Calculated properties

GAM run on Hg2MgSTe2 in I-4m2, tetragonal, (110) biaxial strain, ε∥ = +1%, ε⊥ = 0 finished: energy relative to the unstrained cell = 1.147 meV/atom, mean in-plane stress, positive in tension = 0.650 GPa
r2SCAN+rVV10 run on α-PbO in P4/nmm, +1% uniaxial strain along [100] finished: energy relative to the unstrained cell = 0.009 meV/atom, uniaxial stress, positive in tension = 0.014 GPa
rVV10 run on C20H19NO4 in P-1, triclinic, (010) biaxial strain, ε∥ = -3.6%, ε⊥ = 0 finished: energy relative to the unstrained cell = 2.127 meV/atom, mean in-plane stress, positive in tension = -1.286 GPa
PET-MAD-S 1.6 (machine-learned potential) run on stannite-type Cu2ZnSiTe4, uniaxially strained by +3% along [110] finished: energy relative to the unstrained cell = 4.733 meV/atom, uniaxial stress, positive in tension = 1.909 GPa
PET-OMAD-S (machine-learned potential) run on HfNi2Si2 in I4/mmm, tetragonal, uniaxially strained by -0.5% along [110] finished: energy relative to the unstrained cell = 0.182 meV/atom, uniaxial stress, positive in tension = -0.928 GPa
GGA-PBEsol run on CaN6 in Fddd, orthorhombic, -2.4% (100) biaxial strain finished: energy relative to the unstrained cell = 4.269 meV/atom, mean in-plane stress, positive in tension = -2.057 GPa
Stillinger-Weber (force field) run on Cd5HgS3TeSe2 in Cm, monoclinic, -2.4% (001) biaxial strain finished: energy relative to the unstrained cell = 10.43 meV/atom, mean in-plane stress, positive in tension = -2.635 GPa
CHGNet 0.3.0 (machine-learned potential) run on WAs in Pnma, orthorhombic, +1% (001) biaxial strain finished: energy relative to the unstrained cell = 1.312 meV/atom, mean in-plane stress, positive in tension = 1.233 GPa
SevenNet-l3i5 (machine-learned potential) run on Ni7Ge in P-6m2, hexagonal, +1.2% (0001) biaxial strain finished: energy relative to the unstrained cell = 3.399 meV/atom, mean in-plane stress, positive in tension = 3.990 GPa
PET-OMat-S (machine-learned potential) run on LuSeO3F in P-1, triclinic, (001) biaxial strain, ε∥ = -1.5%, ε⊥ = 0 (remark: doubtful) finished: energy relative to the unstrained cell = 4.399 meV/atom, mean in-plane stress, positive in tension = -2.950 GPa
EAM (force field) run on Co3CuNi4 in Cm, monoclinic, -3% (001) biaxial strain finished: energy relative to the unstrained cell = 22.55 meV/atom, mean in-plane stress, positive in tension = -11.26 GPa
PET-OMat-S (machine-learned potential) run on La2CoAg in P2_1/m, monoclinic, uniaxially strained by +1.5% along [010] (remark: doubtful: it relaxed to a cell whose proportions differ from the given one's by over 8%) finished: energy relative to the unstrained cell = 0.125 meV/atom, uniaxial stress, positive in tension = 0.077 GPa
r²SCAN run on ScZn3AlO6 in R3m, -1.5% biaxial strain in the (11-20) plane finished: energy relative to the unstrained cell = 4.353 meV/atom, mean in-plane stress, positive in tension = -3.987 GPa
PET-OMat-S (machine-learned potential) run on SrAg2AuGa4 in I4/mmm, tetragonal, uniaxially strained by +3.6% along [001] (remark: doubtful: it relaxed to a cell whose proportions differ from the given one's by over 8%) finished: energy relative to the unstrained cell = 2.685 meV/atom, uniaxial stress, positive in tension = 0.899 GPa
PET-OMat-S (machine-learned potential) run on Sr2ZrTaO6 in Fm-3m, cubic, uniaxially strained by -0.5% along [110] finished: energy relative to the unstrained cell = 0.179 meV/atom, uniaxial stress, positive in tension = -0.787 GPa
r2SCAN+D3(BJ)-ATM run on anti-ReO3 cuprous nitride, +1.6% (110) biaxial strain finished: energy relative to the unstrained cell = 3.708 meV/atom, mean in-plane stress, positive in tension = 2.722 GPa
SevenNet-l3i5 (machine-learned potential) run on ZrTi7Au2Ag2 in I4mm, tetragonal, (001) biaxial strain, ε∥ = +2.25%, ε⊥ = 0 finished: energy relative to the unstrained cell = 13.96 meV/atom, mean in-plane stress, positive in tension = 5.305 GPa
MACE-MPA-0 (machine-learned potential) run on IrAgCu2Al4 in P3m1, trigonal, uniaxially strained by +1.6% along [0001] finished: energy relative to the unstrained cell = 2.078 meV/atom, uniaxial stress, positive in tension = 2.632 GPa
PET-OMat-S (machine-learned potential) run on NiTi in P31m, trigonal, uniaxially strained by +1% along [0001] finished: energy relative to the unstrained cell = 0.356 meV/atom, uniaxial stress, positive in tension = 0.855 GPa
r²SCAN run on KBe2F5 in C2, monoclinic, uniaxially strained by +1% along [001] finished: energy relative to the unstrained cell = -0.064 meV/atom, uniaxial stress, positive in tension = 0.233 GPa
GGA-PBEsol run on Ba2La2Cu2Se3S3 in Pm, monoclinic, +4.5% (001) biaxial strain finished: energy relative to the unstrained cell = 31.36 meV/atom, mean in-plane stress, positive in tension = 3.798 GPa
PET-OMat-S (machine-learned potential) run on Pb4SnSe2Te3 in Imm2, orthorhombic, +1.5% (010) biaxial strain finished: energy relative to the unstrained cell = 3.179 meV/atom, mean in-plane stress, positive in tension = 0.987 GPa
PET-OMat-S (machine-learned potential) run on BaFeS2O8 in P-3m1, trigonal, uniaxially strained by +0.75% along [0001] finished: energy relative to the unstrained cell = 0.125 meV/atom, uniaxial stress, positive in tension = 0.374 GPa
GGA-PBEsol run on ScAl4N5 in Immm, -3.6% biaxial strain in the (001) plane, other dimensions held (remark: doubtful: two programs disagree under PBEsol) finished: energy relative to the unstrained cell = 50.43 meV/atom